{"compound": "InHfS2", "space_group": "P3m1", "method": "r2SCAN+rVV10", "plasma frequency [eV]": 4.29, "root-mean-square Fermi velocity [×10⁵ m/s]": 6.28, "ρ·λ [×10⁻¹⁶ Ω m²]": 18.2, "smallest intraband plasma frequency [eV]": 1.74, "largest principal value of ωp [eV]": 5.11, "product of resistivity and electron mean free path along the most favourable axis [×10⁻¹⁶ Ω m²]": 13.0}
{"compound": "Mo2Cr", "space_group": "P-3m1", "method": "DFT (r2SCAN)", "plasma frequency [eV]": 5.04, "root-mean-square Fermi velocity [×10⁵ m/s]": 6.66, "ρ·λ [×10⁻¹⁶ Ω m²]": 13.3, "smallest intraband plasma frequency [eV]": 4.92, "largest principal value of ωp [eV]": 5.28, "product of resistivity and electron mean free path along the most favourable axis [×10⁻¹⁶ Ω m²]": 11.9}
{"compound": "ScMg2Ir", "space_group": "Cmcm", "method": "DFT (r2SCAN)", "plasma frequency [eV]": 4.03, "root-mean-square Fermi velocity [×10⁵ m/s]": 5.05, "ρ·λ [×10⁻¹⁶ Ω m²]": 15.9, "smallest intraband plasma frequency [eV]": 3.40, "largest principal value of ωp [eV]": 4.36, "product of resistivity and electron mean free path along the most favourable axis [×10⁻¹⁶ Ω m²]": 12.8}
{"compound": "Fe4AuAl5", "space_group": "P4/mmm", "method": "DFT (r2SCAN)", "plasma frequency [eV]": 3.51, "root-mean-square Fermi velocity [×10⁵ m/s]": 3.85, "ρ·λ [×10⁻¹⁶ Ω m²]": 16.6, "smallest intraband plasma frequency [eV]": 2.20, "largest principal value of ωp [eV]": 4.00, "product of resistivity and electron mean free path along the most favourable axis [×10⁻¹⁶ Ω m²]": 12.7}
{"compound": "Ti4CBi2", "space_group": "I4/mmm", "method": "DFT (r2SCAN)", "plasma frequency [eV]": 1.32, "root-mean-square Fermi velocity [×10⁵ m/s]": 1.87, "ρ·λ [×10⁻¹⁶ Ω m²]": 59.6, "smallest intraband plasma frequency [eV]": 1.21, "largest principal value of ωp [eV]": 1.51, "product of resistivity and electron mean free path along the most favourable axis [×10⁻¹⁶ Ω m²]": 49.4}
{"compound": "In2Ga9Sn", "space_group": "P4/mmm", "method": "DFT (r2SCAN)", "plasma frequency [eV]": 9.91, "root-mean-square Fermi velocity [×10⁵ m/s]": 13.8, "ρ·λ [×10⁻¹⁶ Ω m²]": 7.38, "smallest intraband plasma frequency [eV]": 9.76, "largest principal value of ωp [eV]": 9.99, "product of resistivity and electron mean free path along the most favourable axis [×10⁻¹⁶ Ω m²]": 7.19}
{"compound": "TaAu5", "space_group": "C2/m", "method": "DFT (r2SCAN)", "plasma frequency [eV]": 4.59, "root-mean-square Fermi velocity [×10⁵ m/s]": 5.80, "ρ·λ [×10⁻¹⁶ Ω m²]": 14.6, "smallest intraband plasma frequency [eV]": 3.28, "largest principal value of ωp [eV]": 5.72, "product of resistivity and electron mean free path along the most favourable axis [×10⁻¹⁶ Ω m²]": 9.34}
{"compound": "TaVCoPt", "space_group": "Pmmm", "method": "DFT (r2SCAN)", "plasma frequency [eV]": 3.93, "root-mean-square Fermi velocity [×10⁵ m/s]": 3.99, "ρ·λ [×10⁻¹⁶ Ω m²]": 13.7, "smallest intraband plasma frequency [eV]": 3.61, "largest principal value of ωp [eV]": 4.23, "product of resistivity and electron mean free path along the most favourable axis [×10⁻¹⁶ Ω m²]": 11.1}
{"compound": "SrPd2InGa", "space_group": "P4/nmm", "method": "DFT (r2SCAN)", "plasma frequency [eV]": 5.13, "root-mean-square Fermi velocity [×10⁵ m/s]": 6.81, "ρ·λ [×10⁻¹⁶ Ω m²]": 13.3, "smallest intraband plasma frequency [eV]": 4.35, "largest principal value of ωp [eV]": 5.48, "product of resistivity and electron mean free path along the most favourable axis [×10⁻¹⁶ Ω m²]": 11.2}
{"compound": "Sc2FeRuRh4B2", "space_group": "P4/mbm", "method": "DFT (r2SCAN)", "plasma frequency [eV]": 2.86, "root-mean-square Fermi velocity [×10⁵ m/s]": 4.29, "ρ·λ [×10⁻¹⁶ Ω m²]": 27.3, "smallest intraband plasma frequency [eV]": 2.49, "largest principal value of ωp [eV]": 3.49, "product of resistivity and electron mean free path along the most favourable axis [×10⁻¹⁶ Ω m²]": 17.9}
{"compound": "BaLa2Zn6", "space_group": "P6/mmm", "method": "DFT (r2SCAN)", "plasma frequency [eV]": 3.48, "root-mean-square Fermi velocity [×10⁵ m/s]": 3.49, "ρ·λ [×10⁻¹⁶ Ω m²]": 16.1, "smallest intraband plasma frequency [eV]": 3.22, "largest principal value of ωp [eV]": 3.95, "product of resistivity and electron mean free path along the most favourable axis [×10⁻¹⁶ Ω m²]": 12.1}
{"compound": "PdGa6Al", "space_group": "C2/m", "method": "DFT (r2SCAN)", "plasma frequency [eV]": 6.06, "root-mean-square Fermi velocity [×10⁵ m/s]": 9.06, "ρ·λ [×10⁻¹⁶ Ω m²]": 13.0, "smallest intraband plasma frequency [eV]": 5.05, "largest principal value of ωp [eV]": 7.56, "product of resistivity and electron mean free path along the most favourable axis [×10⁻¹⁶ Ω m²]": 9.51}